Simulation summary

beta-pentalithium aluminate | r2SCAN meta-GGA | magnetization M: 0.00 Bohr magnetons per atom
NbIrPt in Imm2, (110) surface | r2SCAN meta-GGA | surface energy per unit area: 2.09 J m⁻²
GdSBr in Pmmn, No. 59 | r2SCAN+rVV10 | layer exfoliation energy: 13.2 meV/Å² | exfoliation energy without dispersion correction: 2.0 meV/Å²
H/Si4/H stack (1% compressive strain, 1.5E13 electrons/cm²) | Quantum ESPRESSO (PBE, charged gate) | Stark shift of the band gap: -28 meV | gate electrode voltage: 2.04 V | CET: 1.70 nm
La2CeO4S in R-3m, No. 166 | DFT (PBEsol) | thermal pressure coefficient at room temperature (PBEsol): 3.90 MPa/K
Be4WO7 in P63mc, No. 186 | DFT (PBEsol) | computed energy gap: 2.76 eV
Ti4Cd5N3 in R3m | r2SCAN meta-GGA | density ρ: 7.50 g/cm^3 | atomisation energy per atom: 4.22 eV atom⁻¹ | DOS at the Fermi level: 0.409 per eV per atom
Li2NiO2 in P-3m1, No. 164 | r2SCAN meta-GGA | density ρ: 4.20 g/cm^3 | energy above the lowest-energy combination of other phases: 30 meV atom⁻¹ | atomisation energy per atom: 4.35 eV atom⁻¹
Tl2YCuCl6 in R3, No. 146 | r2SCAN+rVV10 | magnetization M: 0.00 Bohr magnetons per atom
(211) Os2Be surface in I4/mcm, No. 140 | DFT (PBE) | surface energy per unit area: 2.77 J m⁻²
CsRb3Nb4Cl24 in P2, No. 3 | r2SCAN meta-GGA | density ρ: 2.91 g/cm^3 | energy above the lowest-energy combination of other phases: 0 meV atom⁻¹ | atomisation energy per atom: 3.63 eV atom⁻¹
boron compound B(C(F)F)Cl2 at 100°C | PySCF (B3LYP, small basis) | transition-state energy on oxide: 0.23 eV | ΔE_rxn on oxide: -0.53 eV | log10 of the oxide selectivity: -3.22
(110) B2 ZrRu surface in Pm-3m, No. 221 | RPBE | ΔE_N (RPBE): -0.94 eV
H2N–Si–Si(O)–OCH3 dimers at −0.5% strain | Quantum ESPRESSO (PBE, equivalent core) | O 1s chemical shift: 0.20 eV | Si 2p CLS (left atom): 0.52 eV
ZrPt5GaAl in I4mm, No. 107, compare: mixture | PBEsol against the same mixture | PBEsol energy relative to the mixture of competing phases: 21 meV atom⁻¹
NbGeSb in P4/nmm, No. 129, spin-restricted | r2SCAN+rVV10 | volume: 18.9 Å³/atom